Formula; System; Theory; Result
aqueous [In(C6H4NO2)(H2O)4]²⁺; "octahedral, singlet, ligand bound by 1 carboxyl O and 1 ring N; ligand, in any protonation state: picolinate"; B3LYP-D4/C-PCM with no outer waters; "O–H bond length for the most positively charged H 0.974 Å; zero-point energy 504.5 kJ mol⁻¹; coordination number of the In center 6"
aqueous [Ni(CHN4)(H2O)5]⁺ ion; "octahedral, triplet, ligand bound by 1 ring N; ligand, in any protonation state: tetrazolate"; B3LYP-D4/C-PCM with no outer waters; "O–H bond length for the most positively charged H 0.971 Å; zero-point energy 423.0 kJ mol⁻¹; coordination number of the Ni center 6"
[Pb(NH3)4(H2O)]2+ (solvent: water); roughly square pyramidal, singlet; B3LYP-D4/C-PCM with no outer waters; "O–H bond length for the most positively charged H 0.970 Å; zero-point energy 450.0 kJ mol⁻¹; coordination number of the Pb center 5"
neutral complex [Hf(C2O4)(OH)2(H2O)3] in water; "pentagonal bipyramidal, singlet, ligand bound by 2 carboxyl O; ligand, in any protonation state: oxalate"; B3LYP-D4/C-PCM with no outer waters; "O–H bond length for the most positively charged H 0.972 Å; zero-point energy 326.5 kJ mol⁻¹; coordination number of the Hf center 7"
[Zn(CH5N)(H2O)5]2+ (solvent: water); "octahedral, singlet, ligand bound by 1 amine N; ligand, in any protonation state: methylamine"; B3LYP-D4/C-PCM with no outer waters; "O–H bond length for the most positively charged H 0.971 Å; zero-point energy 496.4 kJ mol⁻¹; coordination number of the Zn center 6"
aqueous [Bi(OH)3]; trigonal pyramidal, singlet; B3LYP-D4/C-PCM with no outer waters; "O–H bond length for the most positively charged H 0.972 Å; zero-point energy 96.3 kJ mol⁻¹; harmonic wavenumber of the symmetric Bi–ligand stretch 501 cm⁻¹; coordination number of the Bi center 3"
aqueous [In(C2H3N3)(OH)(H2O)4]²⁺; "octahedral, singlet, ligand bound by 1 ring N, protonated at ring N; ligand, in any protonation state: 1,2,4-triazole"; B3LYP-D4/C-PCM with no outer waters; "O–H bond length for the most positively charged H 0.973 Å; zero-point energy 455.3 kJ mol⁻¹; coordination number of the In center 6"
neutral complex [RuF(OH)3(H2O)2] in water; triplet state, octahedral geometry; B3LYP-D4/C-PCM with no outer waters; "O–H bond length for the most positively charged H 0.973 Å; zero-point energy 243.9 kJ mol⁻¹; coordination number of the Ru center 6"
[RuF4(OH)(H2O)]²⁻(aq); oct., spin mult. 2; B3LYP-D4/C-PCM with no outer waters; "O–H bond length for the most positively charged H 0.972 Å; zero-point energy 117.2 kJ mol⁻¹; coordination number of the Ru center 6"
[Fe(C3H6NO3)(H2O)4]2+ (solvent: water); "octahedral, sextet, ligand bound by 1 alcohol O and 1 carboxyl O, protonated at amine N; ligand, in any protonation state: L-serinate"; B3LYP-D4/C-PCM with no outer waters; "O–H bond length for the most positively charged H 0.972 Å; zero-point energy 534.0 kJ mol⁻¹; coordination number of the Fe center 6"
monoanion [MoO3(C2H3O2)(C2H4O2)]⁻ in water solution; "distorted octahedral, singlet, ligand bound by 3 carboxyl O, protonated at carboxyl O; ligand, in any protonation state: acetate"; B3LYP-D4/C-PCM with no outer waters; "O–H bond length for the most positively charged H 1.021 Å; zero-point energy 319.8 kJ mol⁻¹; coordination number of the Mo center 6"
neutral complex [Y(HO2)3(H2O)3] in water; "roughly capped square antiprismatic, singlet, ligand bound by 3 O and 3 OH, protonated at coordinated O ×3; ligand, in any protonation state: peroxide"; B3LYP-D4/C-PCM with no outer waters; "O–H bond length for the most positively charged H 0.970 Å; zero-point energy 314.5 kJ mol⁻¹; coordination number of the Y center 9"
aqueous [Ru(C3H4N2)2(H2O)4]³⁺ ion; "octahedral, doublet, ligand bound by 2 ring N, protonated at ring N ×2; ligand, in any protonation state: pyrazole"; B3LYP-D4/C-PCM with no outer waters; "O–H bond length for the most positively charged H 0.974 Å; zero-point energy 663.7 kJ mol⁻¹; coordination number of the Ru center 6"
monoanion [PdCl3(H2O)]⁻ in water solution; square planar, S = 0; B3LYP-D4/C-PCM with no outer waters; "O–H bond length for the most positively charged H 0.974 Å; zero-point energy 73.8 kJ mol⁻¹; coordination number of the Pd center 4"
aqueous [Cd(NH2OH)(OH)(H2O)4]⁺ ion; "octahedral, singlet, ligand bound by 1 amine N, protonated at O on N; ligand, in any protonation state: hydroxylamine"; B3LYP-D4/C-PCM with no outer waters; "O–H bond length for the most positively charged H 0.971 Å; zero-point energy 392.0 kJ mol⁻¹; coordination number of the Cd center 6"
aqueous [Cu(NH3)2(OH)(H2O)2]⁺ ion; square pyramidal, doublet; B3LYP-D4/C-PCM with no outer waters; "O–H bond length for the most positively charged H 0.972 Å; zero-point energy 360.2 kJ mol⁻¹; coordination number of the Cu center 5"